First-principles data

1. WNi [Pmma]: BLYP min. optical phonon freq. at Γ (imag. as negative) 52.72 cm^-1
2. TaW5Cr [Fmm2]: GGA-PBEsol min. optical phonon freq. at Γ (imag. as negative) 53.99 cm^-1
3. tetragonal ordered Ga₀.₂Al₀.₈P₀.₄As₀.₆ [I4̄m2]: MACE-MPA-0 (machine-learned potential) min. optical phonon freq. at Γ (imag. as negative) 74.77 cm^-1
4. Sb3S4 [R-3m]: rVV10 min. optical phonon freq. at Γ (imag. as negative) 35.13 cm^-1
5. CaFe5 [P6/mmm]: PET-OMat-S (machine-learned potential) min. optical phonon freq. at Γ (imag. as negative) 136.8 cm^-1
6. Sn4GeS4Se6 [P3m1]: MACE-MPA-0+D3(BJ) (machine-learned potential) min. optical phonon freq. at Γ (imag. as negative) 12.10 cm^-1
7. monoclinic ordered GaInSe₁.₅Te₁.₅ [P2/m]: rVV10 min. optical phonon freq. at Γ (imag. as negative) -99.53 cm^-1
8. Be4FeSn [F-43m]: AM05 min. optical phonon freq. at Γ (imag. as negative) 200.1 cm^-1